## BaScO2(OH) (space group Pm)
DFT (r2SCAN) results
formation energy: -2.82 eV per atom

## Cl2 O2 W1 (space group Pmc2₁)
r²SCAN+rVV10 results
formation energy: -1.80 eV per atom
measured: Cl2 O2 W1 (phase not stated): formation enthalpy = -780 kJ/mol (298 K)

## As2 Mg1 Zn2 (space group P3̄m1)
hybrid DFT (HSE06) results
formation energy: -0.43 eV per atom

## Br1 Cl2 Ge1 Rb1 (space group P2₁/m)
r²SCAN+rVV10 results
formation energy: -1.45 eV per atom

## Ba1 C1 F1 O3 Rb1 (space group P6̄m2)
DFT (r2SCAN) results
formation energy: -2.56 eV per atom

## F5 K1 Mg2 (space group P6̄2m)
DFT (r2SCAN) results
formation energy: -3.55 eV per atom

## Y2AlNbO7 (space group Cm)
DFT (r2SCAN) results
formation energy: -3.45 eV per atom

## Ca1 Cu1 Sb1 (space group P6₃/mmc)
hybrid DFT (HSE06) results
formation energy: -0.81 eV per atom